DFT results

Sb substituting for Al (next to 7 Al and 5 Mn) in γ2-Mn5Al8 (space group R3m) (1 in 16) was studied in DFT-r2SCAN, where its substitution energy equals 0.99 eV. Within DFT-r2SCAN, a neutral Se vacancy (site 3 of 3) in Pb3SnSSe3 (space group Pmm2) (32-atom cell, from the pure elements) (remark: doubtful) is found to have a formation enthalpy of 2.17 eV. monoclinic iridium nickel selenide IrNiSe4 (space group C2/m) was studied in N12, where its D(E) averaged from about 0.4 eV below to about 0.4 eV above E_F equals 0.500 states/eV per atom. Within BEEF-vdW, a neutral vacant Cu site (site 2 of 3) in tetragonal ordered SrCu2As0.5Sb1.5 (space group P-4m2) (30 atoms per supercell) is found to have a D(E) averaged from about 0.4 eV below to about 0.4 eV above E_F of 0.343 states/eV per atom. Within DFT (LDA), a Li dopant on a Zr site in cubic ZrBaO3 (space group Pm-3m) (site fraction 1/8) (remark: doubtful: it includes the strain energy of another functional's geometry) is found to have a substitution energy of 11.54 eV. A slab model of the (010) surface of calcium yttrium zirconium nitride Ca3YZr2N6 (t_film ≈ 10 Å, surface ∥ parent {11-20}_hex) was studied in DFT-HSE06, where its D(E) averaged from about 0.2 eV below to about 0.2 eV above E_F equals 0.370 states/eV per atom. A neutral Cu interstitial in Ge3Sb2SeTe5 (space group Cm) (33-atom cell) was studied in optB88-vdW, where its D(E) averaged from about 0.4 eV below to about 0.4 eV above E_F equals 0.378 states/eV per atom. A (001) film of PdAu2Cu2Zn2 (about 12 Å thick (on the ordered crystal's own axes)) was studied in DFT-HSE06 (remark: doubtful), where its D(E) averaged from about 0.2 eV below to about 0.2 eV above E_F equals 0.240 states/eV per atom. Within DFT-PBEsol, the (110) surface of Ba4P2O (space group Cmce) (6.5 Å film) is found to have an electron affinity of 1.66 eV. Within r²SCAN+SOC, a neutral vacant Sn site (9-fold site) in tetragonal intermetallic SrPdSn3 (space group I4mm) (25 atoms per supercell) is found to have a D(E) averaged from about 0.4 eV below to about 0.4 eV above E_F of 0.352 states/eV per atom. BaCuS2 (space group P4/mmm) was studied in DFT-PBEsol, where its D(E) averaged from about 0.4 eV below to about 0.4 eV above E_F equals 0.334 states/eV per atom, its VRH shear modulus G equals 28.43 GPa, its Young's modulus E in the Hill approximation equals 73.68 GPa, its elastic constant C11 equals 131.5 GPa, its elastic constant C12 equals 55.53 GPa and its elastic constant C13 equals 24.98 GPa. monoclinic ZnBa2AsSb (space group P21/m) was studied in DFT-PBEsol, where its formation energy equals -0.88 eV atom⁻¹. Within rSCAN, a Mo dopant on a W site (site 2 of 3) in monoclinic tantalum niobium tungsten carbide Ta2NbW3C6 (space group Cm) (site fraction 1/6) (remark: doubtful: it includes the strain energy of another functional's geometry) is found to have a substitution energy of -0.04 eV. The (010) surface plane of orthorhombic ordered Ga0.5Al0.5N (space group Pna21) (t_film = 15.7 Å) was studied in revTPSS, where its valence band maximum below the vacuum level equals 5.85 eV. Within DFT-r2SCAN, Se substituting for N in NbCrN (space group P4/nmm) (1 in 8) is found to have an a-axis lattice constant of 2.970 Å, a unit-cell parameter c of 9.475 Å, a ⟨d⟩ from the doped site to its 6 NNs of 2.879 Å and a change in average atomic volume of 25.44 %. triclinic RbSeS2 (space group P1) was studied in DFT-PBEsol, where its reciprocal of the direction-averaged inverse hole effective mass equals 1.021 mₑ, its VRH shear modulus G equals 6.72 GPa, its Young's modulus E in the Hill approximation equals 17.36 GPa, its Poisson's ratio ν_H in the Hill approximation equals 0.291, its polycrystalline longitudinal sound velocity equals 2.642 km s⁻¹ and its transverse elastic wave velocity in the polycrystal equals 1.434 km s⁻¹. Within TPSS, monoclinic calcium magnesium niobium nitride CaMgNbN3 (space group C2) is found to have a conduction-band effective mass of 0.58 mₑ. Within DFT-r2SCAN, monoclinic Sc5RbTe2Se6 (space group Cm) is found to have a D_calc of 4.437 g cm⁻³, an average nearest-neighbor distance of 2.770 Å, an a-axis lattice constant of 20.56 Å, a b of 3.975 Å, a unit-cell parameter c of 9.819 Å and a β (conventional cell) of 104.3 degrees. The (001) surface plane of monoclinic intermetallic Fe2Ir5Ni2 (space group C2/m) (t_film = 11.1 Å) was studied in DFT (LDA) (remark: not the ground state), where its work function equals 4.87 eV. Within DFT-HSE06, a sheet of AuCoF6 is found to have an electron affinity of 6.93 eV. Within DFT-PBEsol, a slab model of the (111) surface of intermetallic YbSn3 (~11 Å thick, outermost Sn replaced by In) is found to have an average nearest-neighbor distance of 3.203 Å, a thickness between the outermost atoms of 8.089 Å and a shortest interatomic distance between a substituted site and the remainder of the film of 3.231 Å. A Br dopant on an I site in tetragonal K2TeI4 (space group I4/mmm) (site fraction 1/16) was studied in DFT-PBEsol, where its theoretical largest energy gap near the Fermi level equals 1.339 eV and its theoretical E_gap (HOMO-LUMO) equals 1.339 eV. Within DFT-PBEsol, a Cd dopant on a Pd site (site 2 of 2) in D022 Pd3Ta (site fraction 1/27) is found to have a D(E) averaged from about 0.4 eV below to about 0.4 eV above E_F of 0.413 states/eV per atom. monoclinic intermetallic Mn2Au4Pd3 (space group C2/m) was studied in BLYP (remark: not the ground state), where its D(E) averaged from about 0.4 eV below to about 0.4 eV above E_F equals 0.423 states/eV per atom, its spin polarisation in the vicinity of the Fermi level equals -31.43 % and its largest single-site spin moment (m_max) equals 3.950 μ_B.